Relaxed structures from a DFT study of these cases:
- a 2-atom Al cluster on hydroxylated monoclinic HfO2(-111), with 2.3 terminal OH and 2.3 bridging OH per nm²
- a single Al adatom on hydroxylated monoclinic HfO2(-111), with 2.3 terminal OH and 2.3 bridging OH per nm²
- a 3-atom Al cluster on hydroxylated monoclinic HfO2(-111), with 2.3 terminal OH and 2.3 bridging OH per nm²
- a 4-atom Al cluster on hydroxylated monoclinic HfO2(-111), with 2.3 terminal OH and 2.3 bridging OH per nm²
- a 5-atom Al cluster on hydroxylated monoclinic HfO2(-111), with 2.3 terminal OH and 2.3 bridging OH per nm²
- a 6-atom Al cluster on hydroxylated monoclinic HfO2(-111), with 2.3 terminal OH and 2.3 bridging OH per nm²

They can include metastable forms and reference structures, such as a clean host or a free molecule. Learned potentials proposed many of the starting structures, and made any amorphous part.

A slab (Al5H12Hf36O78, net moment 1 μB), relaxed in r2SCAN+rVV10 with the first 45 atoms held:
131
Lattice="11.8704 0 0 -4.9449 11.0328 0 0 0 29.8" pbc="T T F"
H 5.752 0.768 2.002
H 0.146 4.445 2.002
H 6.412 8.123 2.002
O 6.536 0.736 2.554
O 0.931 4.414 2.554
O 7.197 8.091 2.554
H 7.313 2.318 2.788
H 1.708 5.995 2.788
H -3.897 9.673 2.788
O 7.826 3.063 3.194
O 2.221 6.74 3.194
O -3.384 10.418 3.194
O 10.59 0.437 3.717
O 4.985 4.115 3.717
O -0.62 7.792 3.717
O 4.18 0.523 3.891
O -1.425 4.201 3.891
O 4.84 7.878 3.891
O 1.743 1.993 4.308
Hf 9.5 2.306 4.263
O 8.008 5.67 4.308
Hf 3.895 5.984 4.263
O 2.403 9.348 4.308
Hf -1.71 9.662 4.263
Hf 6.26 0.164 4.484
O 8.253 0.694 4.527
Hf 3.756 2.563 4.467
Hf 0.655 3.842 4.484
O 2.648 4.372 4.527
Hf -1.849 6.241 4.467
Hf 6.92 7.519 4.484
O -2.957 8.05 4.527
Hf 4.416 9.918 4.467
Hf 0.508 0.409 4.787
Hf 6.773 4.087 4.787
Hf 1.168 7.764 4.787
O 5.818 2.115 5.187
O 0.212 5.793 5.187
O 6.478 9.47 5.187
O -0.556 2.245 5.378
O 5.71 5.923 5.378
O 0.105 9.6 5.378
O 8.502 3.201 5.728
O 2.897 6.879 5.728
O -2.708 10.556 5.728
O 3.716 2.783 6.43
O -1.894 6.465 6.433
O 4.353 10.128 6.425
O 6.625 0.163 6.794
O 1.014 3.848 6.793
O 7.277 7.503 6.804
O 0.861 7.651 6.941
O 0.198 0.303 6.95
O 6.473 3.976 6.953
Hf 5.504 1.977 7.288
Hf -0.116 5.662 7.29
Hf 6.142 9.341 7.307
Hf 0.386 9.646 7.533
O 4.221 0.416 7.561
Hf -0.271 2.293 7.581
O -1.391 4.097 7.56
Hf 5.997 5.96 7.583
O 4.88 7.75 7.574
O 9.629 1.682 7.724
O 4.019 5.347 7.707
Hf 2.923 7.176 7.743
O -1.575 9.036 7.701
Hf -2.698 10.868 7.745
Hf 8.524 3.505 7.753
Hf 8.388 0.101 8.002
Hf 2.758 3.777 7.971
Hf -2.847 7.476 7.979
O 1.779 1.812 8.317
O 8.051 5.481 8.342
O 2.403 9.151 8.331
O 7.231 1.962 8.541
O 1.625 5.638 8.541
O -3.964 9.32 8.507
O 5.144 10.248 8.836
O 4.534 2.93 8.864
O -1.067 6.629 8.865
O -0.256 2.659 9.584
O 5.999 6.228 9.62
O 0.384 9.997 9.576
O 8.834 3.551 9.941
O 3.24 7.214 9.9
O -2.36 10.884 9.903
O 8.018 0 10.114
O 2.435 3.69 10.071
O -3.175 7.373 10.079
Hf 2.113 9.054 10.439
Hf 1.453 1.727 10.488
Hf 7.757 5.368 10.481
O 0.216 0.118 10.748
Hf 7.592 1.988 10.731
Hf 2.025 5.649 10.699
Hf -3.615 9.336 10.726
Hf 4.482 3.225 10.813
Hf -1.116 6.927 10.819
O 6.303 8.72 10.8
O 6.484 3.792 10.89
O 0.9 7.479 10.861
Hf 5.162 10.574 10.893
O 5.648 1.421 10.966
O 0.059 5.141 10.975
Hf -0.602 10.847 11.075
Hf -1.22 3.564 11.18
Hf 5.022 7.174 11.154
O 9.651 1.578 11.396
O 3.992 5.234 11.43
O -1.592 8.927 11.44
O 3.277 1.661 11.545
O 3.859 8.956 11.548
O -2.341 5.406 11.562
O 0.52 2.62 12.039
O 6.725 6.281 12.098
O 1.054 9.962 12.088
O -3.804 9.668 12.849
H 1.631 10.226 12.834
O 7.74 2.022 12.866
O 1.806 5.507 12.936
H 7.05 6.526 12.966
Al 9.345 1.133 13.286
H 1.09 4.982 13.341
H -3.02 9.486 13.377
H 7.016 2.106 13.49
H 2.595 5.447 13.49
Al 4.207 9.429 13.454
Al 6.563 10.488 13.646
Al -0.083 2.358 13.718
Al 10.809 1.088 15.605

A slab (Al5H12Hf36O78, net moment 1 μB), relaxed in PBEsol with the first 45 atoms held:
131
Lattice="11.8704 0 0 -4.9449 11.0328 0 0 0 29.8" pbc="T T F"
H 5.752 0.768 2.002
H 0.146 4.445 2.002
H 6.412 8.123 2.002
O 6.536 0.736 2.554
O 0.931 4.414 2.554
O 7.197 8.091 2.554
H 7.313 2.318 2.788
H 1.708 5.995 2.788
H -3.897 9.673 2.788
O 7.826 3.063 3.194
O 2.221 6.74 3.194
O -3.384 10.418 3.194
O 10.59 0.437 3.717
O 4.985 4.115 3.717
O -0.62 7.792 3.717
O 4.18 0.523 3.891
O -1.425 4.201 3.891
O 4.84 7.878 3.891
O 1.743 1.993 4.308
Hf 9.5 2.306 4.263
O 8.008 5.67 4.308
Hf 3.895 5.984 4.263
O 2.403 9.348 4.308
Hf -1.71 9.662 4.263
Hf 6.26 0.164 4.484
O 8.253 0.694 4.527
Hf 3.756 2.563 4.467
Hf 0.655 3.842 4.484
O 2.648 4.372 4.527
Hf -1.849 6.241 4.467
Hf 6.92 7.519 4.484
O -2.957 8.05 4.527
Hf 4.416 9.918 4.467
Hf 0.508 0.409 4.787
Hf 6.773 4.087 4.787
Hf 1.168 7.764 4.787
O 5.818 2.115 5.187
O 0.212 5.793 5.187
O 6.478 9.47 5.187
O -0.556 2.245 5.378
O 5.71 5.923 5.378
O 0.105 9.6 5.378
O 8.502 3.201 5.728
O 2.897 6.879 5.728
O -2.708 10.556 5.728
O 3.691 2.758 6.435
O -1.901 6.463 6.434
O 4.377 10.139 6.432
O 6.603 0.167 6.798
O 1.007 3.831 6.787
O 7.286 7.523 6.809
O 0.207 0.293 6.94
O 6.481 3.979 6.946
O 0.852 7.649 6.939
Hf 5.478 1.984 7.287
Hf -0.104 5.656 7.287
Hf 6.149 9.325 7.292
Hf -0.271 2.285 7.536
O 4.214 0.414 7.645
O -1.385 4.087 7.582
Hf 5.998 5.967 7.596
O 4.893 7.762 7.577
Hf 0.387 9.632 7.56
O 9.625 1.676 7.689
Hf 8.515 3.506 7.743
O 4.031 5.354 7.67
Hf 2.912 7.153 7.741
O -1.605 9.042 7.701
Hf -2.707 10.855 7.754
Hf 8.362 0.113 7.975
Hf 2.749 3.819 8.003
Hf -2.85 7.469 8.005
O 2.456 9.153 8.279
O 1.735 1.801 8.355
O 8.051 5.48 8.352
O 7.237 1.958 8.526
O 1.637 5.638 8.504
O -3.994 9.324 8.573
O 4.549 3.014 8.831
O -1.091 6.621 8.845
O 5.194 10.306 8.87
O -0.326 2.556 9.578
O 6.003 6.221 9.621
O 0.389 9.798 9.574
O 8.81 3.517 9.903
O 3.289 7.234 9.864
O -2.426 10.925 9.949
O 2.408 3.675 10.07
O -3.178 7.369 10.12
O 3.07 11.01 10.067
Hf 2.143 8.955 10.388
Hf 1.404 1.728 10.492
Hf 7.715 5.359 10.496
O 5.598 1.398 10.715
Hf 7.59 1.953 10.716
Hf 4.494 3.251 10.79
O 0.015 5.062 10.819
Hf -1.102 6.83 10.801
Hf -3.648 9.332 10.784
Hf 5.12 10.593 10.825
Hf 2.054 5.651 10.908
O 0.876 7.424 10.873
O 0.193 0.12 10.966
O 6.532 3.744 11.014
O 6.256 8.799 11.001
Hf -0.611 10.911 11.023
Hf -1.261 3.494 11.073
Hf 4.951 7.143 11.215
O 4.13 5.172 11.291
O -1.526 8.874 11.418
O 9.561 1.576 11.471
O 3.194 1.79 11.609
O -2.351 5.313 11.563
O 3.862 9.131 11.679
O 1.221 9.989 12.009
O 0.389 2.712 12.094
O 6.742 6.32 12.113
H 1.844 10.738 12.242
H 0.958 3.497 12.491
O 1.735 4.783 12.731
H 7.263 6.925 12.678
O 7.173 1.302 12.814
O -3.501 8.853 12.928
H 8.019 1.231 13.297
Al 3.179 7.882 13.272
Al -1.694 9.429 13.256
Al 3.171 1.053 13.432
H 2.468 4.75 13.369
H 7.694 9.232 13.521
Al 5.616 0.688 13.893
Al 0.9 9.124 13.906

A slab (Al5H12Hf36O78, net moment 1 μB), relaxed in rev-vdW-DF2 with the first 45 atoms held:
131
Lattice="11.8704 0 0 -4.9449 11.0328 0 0 0 29.8" pbc="T T F"
H 5.752 0.768 2.002
H 0.146 4.445 2.002
H 6.412 8.123 2.002
O 6.536 0.736 2.554
O 0.931 4.414 2.554
O 7.197 8.091 2.554
H 7.313 2.318 2.788
H 1.708 5.995 2.788
H -3.897 9.673 2.788
O 7.826 3.063 3.194
O 2.221 6.74 3.194
O -3.384 10.418 3.194
O 10.59 0.437 3.717
O 4.985 4.115 3.717
O -0.62 7.792 3.717
O 4.18 0.523 3.891
O -1.425 4.201 3.891
O 4.84 7.878 3.891
O 1.743 1.993 4.308
Hf 9.5 2.306 4.263
O 8.008 5.67 4.308
Hf 3.895 5.984 4.263
O 2.403 9.348 4.308
Hf -1.71 9.662 4.263
Hf 6.26 0.164 4.484
O 8.253 0.694 4.527
Hf 3.756 2.563 4.467
Hf 0.655 3.842 4.484
O 2.648 4.372 4.527
Hf -1.849 6.241 4.467
Hf 6.92 7.519 4.484
O -2.957 8.05 4.527
Hf 4.416 9.918 4.467
Hf 0.508 0.409 4.787
Hf 6.773 4.087 4.787
Hf 1.168 7.764 4.787
O 5.818 2.115 5.187
O 0.212 5.793 5.187
O 6.478 9.47 5.187
O -0.556 2.245 5.378
O 5.71 5.923 5.378
O 0.105 9.6 5.378
O 8.502 3.201 5.728
O 2.897 6.879 5.728
O -2.708 10.556 5.728
O -1.908 6.455 6.449
O 4.37 10.131 6.448
O 3.685 2.753 6.45
O 6.606 0.163 6.814
O 1.011 3.824 6.802
O 7.289 7.52 6.826
O 0.204 0.287 6.96
O 6.477 3.975 6.965
O 0.849 7.645 6.958
Hf 5.478 1.987 7.308
Hf -0.103 5.655 7.308
Hf 6.15 9.326 7.315
Hf -0.273 2.278 7.563
O -1.385 4.084 7.617
Hf 5.996 5.962 7.628
O 4.891 7.76 7.614
Hf 0.385 9.626 7.588
O 4.214 0.411 7.676
O 9.62 1.667 7.697
O 4.027 5.344 7.683
O -1.608 9.032 7.709
Hf 8.511 3.499 7.761
Hf 2.909 7.146 7.761
Hf -2.707 10.847 7.772
Hf 8.358 0.102 8.003
Hf 2.745 3.807 8.034
Hf -2.852 7.456 8.034
O 2.455 9.145 8.315
O 1.74 1.793 8.389
O 8.052 5.474 8.386
O 1.632 5.63 8.536
O 7.229 1.953 8.564
O -3.996 9.317 8.613
O 4.552 3.008 8.876
O -1.081 6.621 8.888
O 5.201 10.307 8.909
O -0.336 2.525 9.623
O 0.373 9.772 9.619
O 5.994 6.203 9.668
O 8.809 3.506 9.94
O 3.283 7.218 9.915
O -2.417 10.911 9.995
O 2.402 3.66 10.123
O 3.063 11 10.11
O -3.179 7.352 10.168
Hf 2.142 8.944 10.438
Hf 1.409 1.711 10.539
Hf 7.71 5.348 10.548
O 5.591 1.376 10.77
Hf 7.583 1.937 10.774
Hf 4.488 3.234 10.849
Hf -3.651 9.31 10.843
O 0.011 5.038 10.859
Hf -1.103 6.817 10.857
Hf 5.12 10.582 10.877
O 0.199 0.105 11.039
Hf 2.047 5.631 10.982
O 0.878 7.412 10.96
O 6.254 8.775 11.04
Hf -1.275 3.474 11.129
O 6.527 3.73 11.076
Hf -0.615 10.886 11.1
Hf 4.939 7.133 11.29
O 4.121 5.157 11.372
O 9.559 1.562 11.537
O -1.532 8.854 11.508
O -2.358 5.296 11.641
O 3.182 1.775 11.695
O 3.859 9.124 11.73
O 1.224 9.957 12.085
O 0.375 2.678 12.169
O 6.737 6.293 12.187
H 1.852 10.688 12.324
H 0.923 3.432 12.589
O 1.727 4.819 12.831
H 7.255 6.855 12.793
O 7.181 1.321 12.898
O -3.516 8.863 13.009
H 8.03 1.269 13.377
Al 3.204 7.863 13.418
Al -1.703 9.413 13.359
Al 3.174 1.055 13.538
H 2.45 4.793 13.48
H 7.668 9.215 13.604
Al 5.638 0.708 13.996
Al 0.901 9.112 14.03

A slab (Al5H12Hf36O78, net moment 1 μB), relaxed in PBEsol with the first 45 atoms held:
131
Lattice="11.8704 0 0 -4.9449 11.0328 0 0 0 29.8" pbc="T T F"
H 5.752 0.768 2.002
H 0.146 4.445 2.002
H 6.412 8.123 2.002
O 6.536 0.736 2.554
O 0.931 4.414 2.554
O 7.197 8.091 2.554
H 7.313 2.318 2.788
H 1.708 5.995 2.788
H -3.897 9.673 2.788
O 7.826 3.063 3.194
O 2.221 6.74 3.194
O -3.384 10.418 3.194
O 10.59 0.437 3.717
O 4.985 4.115 3.717
O -0.62 7.792 3.717
O 4.18 0.523 3.891
O -1.425 4.201 3.891
O 4.84 7.878 3.891
O 1.743 1.993 4.308
Hf 9.5 2.306 4.263
O 8.008 5.67 4.308
Hf 3.895 5.984 4.263
O 2.403 9.348 4.308
Hf -1.71 9.662 4.263
Hf 6.26 0.164 4.484
O 8.253 0.694 4.527
Hf 3.756 2.563 4.467
Hf 0.655 3.842 4.484
O 2.648 4.372 4.527
Hf -1.849 6.241 4.467
Hf 6.92 7.519 4.484
O -2.957 8.05 4.527
Hf 4.416 9.918 4.467
Hf 0.508 0.409 4.787
Hf 6.773 4.087 4.787
Hf 1.168 7.764 4.787
O 5.818 2.115 5.187
O 0.212 5.793 5.187
O 6.478 9.47 5.187
O -0.556 2.245 5.378
O 5.71 5.923 5.378
O 0.105 9.6 5.378
O 8.502 3.201 5.728
O 2.897 6.879 5.728
O -2.708 10.556 5.728
O 3.702 2.791 6.434
O -1.891 6.454 6.431
O 4.359 10.128 6.427
O 6.616 0.167 6.794
O 1.022 3.836 6.813
O 7.274 7.507 6.8
O 0.208 0.304 6.95
O 6.474 3.982 6.949
O 0.864 7.646 6.938
Hf 5.476 1.992 7.298
Hf -0.103 5.646 7.284
Hf 6.145 9.33 7.291
Hf 0.389 9.648 7.523
O 4.211 0.411 7.562
Hf -0.262 2.296 7.592
O -1.382 4.09 7.58
Hf 5.997 5.967 7.599
O 4.872 7.76 7.586
O 9.632 1.682 7.71
Hf 8.521 3.499 7.736
O 4.021 5.362 7.728
Hf 2.911 7.173 7.744
O -1.581 9.033 7.688
Hf -2.703 10.858 7.74
Hf 8.375 0.112 7.988
Hf 2.786 3.776 8.029
Hf -2.841 7.47 7.972
O 8.067 5.476 8.322
O 2.399 9.161 8.318
O 1.77 1.8 8.355
O 7.232 1.969 8.516
O 1.631 5.629 8.544
O -3.973 9.307 8.514
O 5.174 10.279 8.836
O 4.524 2.932 8.874
O -1.057 6.634 8.853
O -0.269 2.603 9.622
O 6.043 6.264 9.61
O 0.363 9.966 9.565
O 8.831 3.546 9.925
O 3.183 7.276 9.927
O -2.395 10.863 9.886
O 7.996 0 10.078
O 2.43 3.656 10.14
O -3.163 7.351 10.072
Hf 7.748 5.357 10.439
Hf 2.086 9.066 10.436
Hf 1.464 1.688 10.489
Hf 7.573 1.981 10.691
Hf 1.982 5.657 10.728
Hf -3.607 9.301 10.716
Hf -1.12 6.897 10.806
O 6.301 8.724 10.787
Hf 5.18 10.588 10.84
O 5.631 1.395 10.906
Hf 4.478 3.156 10.934
O 6.497 3.794 10.917
O 0.03 5.105 10.921
O 0.874 7.473 10.922
O 0.261 0.092 10.969
Hf 4.941 7.247 11.137
Hf -0.62 10.82 11.069
Hf -1.272 3.546 11.174
O 9.662 1.548 11.29
O 4.083 5.294 11.251
O -1.581 8.935 11.433
O -2.34 5.377 11.547
O 3.246 1.561 11.555
O 3.822 9.089 11.566
O 0.508 2.698 12.117
O 1.038 9.979 12.101
O 6.826 6.328 12.17
O 7.667 1.875 12.791
O 2.054 5.186 12.779
H 6.441 5.634 12.77
O -3.803 8.801 12.805
H 1.603 10.423 12.772
H 0.169 2.199 12.898
H 1.401 4.5 13.025
Al 9.484 1.48 13.239
Al 3.91 4.958 13.204
H -2.915 8.713 13.198
H 6.992 2.25 13.385
Al 4.396 9.58 13.447
Al 6.641 7.862 13.498
Al 4.457 7.238 14.489

A slab (Al5H12Hf36O78, net moment 1 μB), relaxed in rev-vdW-DF2 with the first 45 atoms held:
131
Lattice="11.8704 0 0 -4.9449 11.0328 0 0 0 29.8" pbc="T T F"
H 5.752 0.768 2.002
H 0.146 4.445 2.002
H 6.412 8.123 2.002
O 6.536 0.736 2.554
O 0.931 4.414 2.554
O 7.197 8.091 2.554
H 7.313 2.318 2.788
H 1.708 5.995 2.788
H -3.897 9.673 2.788
O 7.826 3.063 3.194
O 2.221 6.74 3.194
O -3.384 10.418 3.194
O 10.59 0.437 3.717
O 4.985 4.115 3.717
O -0.62 7.792 3.717
O 4.18 0.523 3.891
O -1.425 4.201 3.891
O 4.84 7.878 3.891
O 1.743 1.993 4.308
Hf 9.5 2.306 4.263
O 8.008 5.67 4.308
Hf 3.895 5.984 4.263
O 2.403 9.348 4.308
Hf -1.71 9.662 4.263
Hf 6.26 0.164 4.484
O 8.253 0.694 4.527
Hf 3.756 2.563 4.467
Hf 0.655 3.842 4.484
O 2.648 4.372 4.527
Hf -1.849 6.241 4.467
Hf 6.92 7.519 4.484
O -2.957 8.05 4.527
Hf 4.416 9.918 4.467
Hf 0.508 0.409 4.787
Hf 6.773 4.087 4.787
Hf 1.168 7.764 4.787
O 5.818 2.115 5.187
O 0.212 5.793 5.187
O 6.478 9.47 5.187
O -0.556 2.245 5.378
O 5.71 5.923 5.378
O 0.105 9.6 5.378
O 8.502 3.201 5.728
O 2.897 6.879 5.728
O -2.708 10.556 5.728
O -1.895 6.449 6.446
O 4.353 10.124 6.442
O 3.697 2.787 6.451
O 6.621 0.165 6.811
O 1.026 3.836 6.829
O 7.278 7.504 6.816
O 0.204 0.3 6.969
O 6.471 3.977 6.969
O 0.861 7.642 6.958
Hf 5.477 1.995 7.323
Hf -0.102 5.649 7.307
Hf 6.146 9.333 7.315
Hf 0.39 9.644 7.55
O 4.211 0.41 7.593
Hf -0.263 2.292 7.62
O -1.383 4.089 7.61
Hf 5.995 5.961 7.627
O 4.871 7.758 7.615
O 9.629 1.674 7.723
O 4.016 5.354 7.738
O -1.583 9.025 7.699
Hf 8.52 3.492 7.754
Hf 2.91 7.167 7.765
Hf -2.705 10.851 7.758
Hf 8.376 0.098 8.02
Hf -2.844 7.46 8
Hf 2.784 3.765 8.059
O 1.772 1.797 8.386
O 8.067 5.469 8.354
O 2.405 9.154 8.354
O 7.229 1.962 8.559
O 1.624 5.625 8.59
O -3.978 9.301 8.551
O 4.531 2.933 8.919
O -1.053 6.628 8.898
O 5.179 10.275 8.879
O 0.355 9.943 9.605
O -0.28 2.586 9.665
O 6.025 6.237 9.654
O -2.397 10.854 9.921
O 8.834 3.538 9.965
O 3.193 7.264 9.97
O -3.173 7.339 10.118
O 3.051 11.02 10.132
O 2.43 3.649 10.191
Hf 1.459 1.675 10.537
Hf 7.746 5.35 10.485
Hf 2.09 9.056 10.49
Hf 7.568 1.971 10.746
Hf 1.98 5.645 10.789
O 6.291 8.708 10.823
Hf -3.618 9.288 10.773
O 5.62 1.383 10.937
Hf -1.125 6.893 10.862
Hf 5.17 10.583 10.905
O 0.257 0.078 11.037
Hf 4.469 3.149 10.998
O 6.496 3.786 10.997
O 0.03 5.095 10.994
O 0.873 7.47 10.987
Hf -0.628 10.807 11.121
Hf -1.278 3.533 11.246
Hf 4.945 7.235 11.215
O 9.649 1.542 11.383
O 4.072 5.282 11.357
O -1.584 8.924 11.495
O 3.234 1.546 11.631
O -2.348 5.369 11.622
O 3.809 9.07 11.661
O 0.504 2.669 12.167
O 6.827 6.305 12.241
O 1.039 9.98 12.175
H 6.482 5.578 12.818
H 1.59 10.479 12.813
O 7.625 1.812 12.865
O 2.087 5.289 12.874
O -3.809 8.778 12.878
H 0.296 2.197 12.997
Al 3.932 4.944 13.329
H -2.928 8.727 13.289
Al 9.461 1.499 13.357
H 1.34 4.907 13.362
H 6.945 2.192 13.451
Al 4.445 9.569 13.537
Al 6.675 7.803 13.638
Al 4.45 7.242 14.636

A slab (Al6H12Hf36O78), relaxed in r2SCAN+rVV10 with the first 45 atoms held:
132
Lattice="11.8704 0 0 -4.9449 11.0328 0 0 0 29.8" pbc="T T F"
H 5.752 0.768 2.002
H 0.146 4.445 2.002
H 6.412 8.123 2.002
O 6.536 0.736 2.554
O 0.931 4.414 2.554
O 7.197 8.091 2.554
H 7.313 2.318 2.788
H 1.708 5.995 2.788
H -3.897 9.673 2.788
O 7.826 3.063 3.194
O 2.221 6.74 3.194
O -3.384 10.418 3.194
O 10.59 0.437 3.717
O 4.985 4.115 3.717
O -0.62 7.792 3.717
O 4.18 0.523 3.891
O -1.425 4.201 3.891
O 4.84 7.878 3.891
O 1.743 1.993 4.308
Hf 9.5 2.306 4.263
O 8.008 5.67 4.308
Hf 3.895 5.984 4.263
O 2.403 9.348 4.308
Hf -1.71 9.662 4.263
Hf 6.26 0.164 4.484
O 8.253 0.694 4.527
Hf 3.756 2.563 4.467
Hf 0.655 3.842 4.484
O 2.648 4.372 4.527
Hf -1.849 6.241 4.467
Hf 6.92 7.519 4.484
O -2.957 8.05 4.527
Hf 4.416 9.918 4.467
Hf 0.508 0.409 4.787
Hf 6.773 4.087 4.787
Hf 1.168 7.764 4.787
O 5.818 2.115 5.187
O 0.212 5.793 5.187
O 6.478 9.47 5.187
O -0.556 2.245 5.378
O 5.71 5.923 5.378
O 0.105 9.6 5.378
O 8.502 3.201 5.728
O 2.897 6.879 5.728
O -2.708 10.556 5.728
O 3.702 2.741 6.432
O -1.911 6.428 6.431
O 4.353 10.121 6.429
O 6.604 0.148 6.802
O 1.007 3.823 6.796
O 7.266 7.5 6.785
O 0.202 0.303 6.942
O 6.467 3.97 6.936
O 0.875 7.658 6.947
Hf 5.502 1.972 7.295
Hf -0.117 5.657 7.293
Hf 6.151 9.342 7.29
Hf 5.988 5.952 7.531
Hf -0.272 2.279 7.595
O -1.377 4.09 7.625
O 4.881 7.77 7.627
Hf 0.382 9.633 7.623
O 4.241 0.405 7.662
O 9.62 1.69 7.685
O 4.004 5.357 7.658
Hf 2.908 7.183 7.731
O -1.582 9.032 7.673
Hf 8.524 3.5 7.756
Hf -2.684 10.848 7.75
Hf 8.359 0.121 7.973
Hf 2.763 3.772 7.957
Hf -2.839 7.465 7.974
O 1.785 1.781 8.341
O 8.012 5.474 8.338
O 2.434 9.157 8.357
O 7.242 1.96 8.52
O 1.635 5.632 8.51
O -3.962 9.313 8.462
O 4.561 3.001 8.834
O -1.031 6.678 8.833
O 5.192 10.383 8.818
O -0.257 2.534 9.625
O 5.937 6.168 9.568
O 0.357 9.806 9.684
O 8.805 3.567 9.949
O 3.134 7.202 9.919
O 2.428 3.644 10.049
O -3.188 7.321 10.048
O -2.403 10.868 9.984
O 3.058 11 10.075
Hf 1.455 1.655 10.493
Hf 7.68 5.365 10.468
Hf 2.128 9.058 10.497
O 6.199 8.717 10.579
Hf 2.016 5.558 10.684
Hf -3.719 9.281 10.738
O 5.586 1.373 10.786
Hf 7.595 1.945 10.779
Hf 4.5 3.2 10.794
O 0.003 5.067 10.758
Hf -1.133 6.87 10.83
Hf 5.121 10.578 10.783
O 0.189 0.07 10.94
O 6.5 3.767 11.009
Hf 4.983 7.162 11.027
Hf -1.275 3.488 11.189
Hf -0.673 10.904 11.248
O 9.635 1.556 11.342
O 0.939 7.419 11.254
O 4.02 5.221 11.37
O -1.541 8.856 11.4
O 3.245 1.73 11.557
O -2.412 5.383 11.581
O 3.943 9.011 11.553
O 0.471 2.613 12.073
O 6.65 6.428 12.073
O 1.259 10.12 12.163
H 1.732 11.01 12.428
H 7.18 7.169 12.477
O -3.85 8.715 12.61
O 7.312 1.311 12.705
O 1.855 5.5 12.829
H 0.736 2.791 12.977
Al 0.81 6.94 13.212
Al -2.19 8.595 13.157
H 8.064 1.301 13.306
H 2.692 5.359 13.281
Al -1.671 5.431 13.525
Al 1.149 9.341 14.009
Al -1.016 10.521 14.479
Al -0.974 7.418 15.059
H 3.119 0.18 15.662

A slab (Al6H12Hf36O78), relaxed in r2SCAN+rVV10 with the first 45 atoms held:
132
Lattice="11.8704 0 0 -4.9449 11.0328 0 0 0 29.8" pbc="T T F"
H 5.752 0.768 2.002
H 0.146 4.445 2.002
H 6.412 8.123 2.002
O 6.536 0.736 2.554
O 0.931 4.414 2.554
O 7.197 8.091 2.554
H 7.313 2.318 2.788
H 1.708 5.995 2.788
H -3.897 9.673 2.788
O 7.826 3.063 3.194
O 2.221 6.74 3.194
O -3.384 10.418 3.194
O 10.59 0.437 3.717
O 4.985 4.115 3.717
O -0.62 7.792 3.717
O 4.18 0.523 3.891
O -1.425 4.201 3.891
O 4.84 7.878 3.891
O 1.743 1.993 4.308
Hf 9.5 2.306 4.263
O 8.008 5.67 4.308
Hf 3.895 5.984 4.263
O 2.403 9.348 4.308
Hf -1.71 9.662 4.263
Hf 6.26 0.164 4.484
O 8.253 0.694 4.527
Hf 3.756 2.563 4.467
Hf 0.655 3.842 4.484
O 2.648 4.372 4.527
Hf -1.849 6.241 4.467
Hf 6.92 7.519 4.484
O -2.957 8.05 4.527
Hf 4.416 9.918 4.467
Hf 0.508 0.409 4.787
Hf 6.773 4.087 4.787
Hf 1.168 7.764 4.787
O 5.818 2.115 5.187
O 0.212 5.793 5.187
O 6.478 9.47 5.187
O -0.556 2.245 5.378
O 5.71 5.923 5.378
O 0.105 9.6 5.378
O 8.502 3.201 5.728
O 2.897 6.879 5.728
O -2.708 10.556 5.728
O 3.699 2.779 6.437
O -1.882 6.472 6.428
O 4.365 10.148 6.441
O 6.625 0.164 6.803
O 1.028 3.837 6.797
O 7.27 7.525 6.804
O 0.202 0.299 6.947
O 6.471 3.98 6.944
O 0.858 7.649 6.954
Hf 5.49 1.992 7.302
Hf -0.096 5.649 7.293
Hf 6.123 9.344 7.322
Hf -0.264 2.292 7.536
O -1.389 4.09 7.545
Hf 0.395 9.65 7.537
O 4.213 0.413 7.571
Hf 5.977 5.968 7.589
O 4.87 7.76 7.575
O 9.639 1.676 7.722
Hf 8.515 3.493 7.727
O 4.009 5.355 7.69
O -1.586 9.031 7.704
Hf -2.697 10.855 7.742
Hf 2.9 7.169 7.76
Hf 8.377 0.108 8.02
Hf 2.78 3.788 8.024
Hf -2.851 7.468 7.958
O 1.756 1.793 8.345
O 8.066 5.488 8.289
O 2.414 9.169 8.338
O 7.232 1.973 8.539
O 1.623 5.618 8.564
O -3.998 9.312 8.552
O 4.565 2.965 8.864
O -1.092 6.585 8.865
O 5.175 10.257 8.922
O -0.253 2.699 9.555
O 6.003 6.217 9.615
O 0.381 9.964 9.567
O 8.783 3.548 9.888
O 3.23 7.236 9.868
O -2.374 10.872 9.884
O 8.011 0.054 10.111
O 2.418 3.645 10.128
O -3.196 7.37 10.073
Hf 7.753 5.373 10.389
Hf 1.459 1.7 10.469
Hf 2.115 9.034 10.467
Hf -3.583 9.335 10.722
O 0.238 0.124 10.834
Hf 7.635 1.975 10.781
Hf 2.029 5.69 10.829
Hf -1.112 6.904 10.805
O 0.855 7.476 10.82
O 5.643 1.393 10.88
Hf 4.412 3.092 10.9
Hf 5.138 10.715 10.948
Hf -1.239 3.53 11.059
O 0.066 5.141 11.069
Hf -0.585 10.817 11.067
O 6.534 3.847 11.166
Hf 4.888 7.208 11.198
O 6.285 8.801 11.236
O 4.113 5.149 11.263
O 9.66 1.676 11.371
O -1.603 8.926 11.402
O -2.33 5.342 11.493
O 3.866 9.137 11.492
O 3.204 1.558 11.571
O 0.393 2.637 12.092
O 7.051 6.43 12.066
O 1.014 9.945 12.095
H 7.682 7.143 12.234
H 1.002 3.267 12.536
O 2.13 4.668 12.84
H 1.619 10.317 12.801
O 7.42 2.32 12.906
O -3.823 9.114 12.868
Al 6.25 3.712 13.117
Al 3.958 5.063 13.152
Al 6.233 8.898 13.3
H 7.716 1.586 13.48
H 1.606 5.103 13.524
H -3.102 9.061 13.503
Al 3.855 9.963 13.534
Al 6.373 6.188 13.966
Al 4.021 7.413 13.988
